DFT results

crystal	symmetry	system	theory	remark	result
potassium lithium niobium oxide KLiNb₂O₆	R3	-	SevenNet-0+D3(BJ) (machine-learned potential)	-	volume per atom 12.6 Å3/atom
Ga₄TeSeS₂	-	two-dimensional crystal	HSE	-	computed maximum bandgap in the neighbourhood of the Fermi energy 2.325 eV; computed energy gap between occupied and unoccupied states 2.325 eV
B2 VTc	-	-	GGA-PBEsol	-	mean density of states in a window of roughly ±0.2 eV centred on EF 0.402 states/eV per atom; average vF 5.981 10⁵ m/s
AgSnBi	F-43m	-	WC	-	mean density of states in a window of roughly ±0.4 eV centred on EF 0.398 states/eV per atom
Cu3Au-type Ni₃Sn	-	Rh substitutional on Sn, on 1 of 8 sublattice sites	HSE	-	energy of substitution 2.28 eV
Nb-Mo-Ru compound NbMoRu₆	P4/mmm	W substitutional on Nb, on 1 of 4 sublattice sites	HSE	-	energy of substitution 0.64 eV
MgCu₂SiSe₃Te	Cm	(010)-oriented surface, 16.3-Å-thick slab	HSE	-	E_vac − E_CBM 3.72 eV
KNaSmTaO₅	P4/nmm	(100)-oriented surface, 8.5-Å-thick slab	r²SCAN	doubtful: the cells may differ in a second way, such as a distortion that only some of them made, so their differences needn't come from the stated change	E_vac − E_VBM 3.27 eV